Computed values

GFN1-xTB (tight binding) run on SnSi4C2Ge3 (space group Cm), neutral antisite germanium on the carbon sublattice (Ge_C), 30 atoms/cell finished: near-Fermi-level density of states (DOS, window half-width ≈ 0.4 eV) = 0.247 states/eV per atom
N12-SX run on Ba3ZrTi2O9 (space group Amm2), sulfur replacing oxygen (S_O) (next to 1 Ti), substituted fraction x = 1/18 finished: calculated largest E_g near the Fermi energy = 3.229 eV, calculated E_gap (HOMO-LUMO) = 3.229 eV
vdW-DF-cx run on B11 TiAg (space group P4/nmm), antimony replacing titanium (Sb_Ti), substituted fraction x = 1/16 finished: near-Fermi-level density of states (DOS, window half-width ≈ 0.4 eV) = 0.634 states/eV per atom
r²SCAN run on Pd3Se8 (space group R-3), Ni substituting for Pd, 1 in 9 finished: energy of substitution = 0.18 eV
SevenNet-l3i5 (machine-learned potential) run on Mg7InSn2 (space group I4/mmm), neutral antisite magnesium on the tin sublattice (Mg_Sn), 30-atom supercell, elemental reference states (remark: doubtful: it relaxed to a cell whose proportions differ from the given one's by over 8%) finished: E_form = 1.18 eV
r2SCAN+D3(BJ) run on WMoS3Se (space group Cm), atomically thin sheet, 3L finished: calculated bandgap energy = 0.62 eV
GGA-PBEsol run on GaB2P2Sb (space group P3m1) finished: formation energy = 0.05 eV per atom
r²SCAN run on CrZn4 (space group I4/m), (110) surface plane, t_film = 4.2 Å finished: mean NN distance = 2.589 Å, z_max − z_min of the slab's atomic positions = 2.839 Å, minimum atomic pair distance r_min = 2.584 Å
PBEsol+DMFT run on Ti3ZnO (space group Cmcm), neutral Ti vacancy (site 1 of 2), 30-atom cell finished: largest persistent d-electron local moment in the paramagnet = 0.218 Bohr magnetons, maximum equal-time d-shell moment = 1.655 Bohr magnetons
GGA-PBEsol run on Y6CoSb2 (space group P-62m) finished: near-Fermi-level density of states (DOS, window half-width ≈ 0.4 eV) = 1.163 states/eV per atom
GGA-PBEsol run on Pd3Ag4 (space group Immm), (010) surface plane, t_film = 9.9 Å finished: near-Fermi-level density of states (DOS, window half-width ≈ 0.2 eV) = 0.505 states/eV per atom
GGA-PBEsol run on PdRh2Se4 (space group I4_1/amd), neutral rhodium vacancy (V_Rh), 28-atom supercell, elemental reference states finished: E_form = 2.20 eV